Simulation summary

GW (G0W0 from PBE) predicts that Tl2Ga2SeTe3 [Fmm2, No. 42] has a computed lowest direct band-gap energy E_dir of 0.796 eV.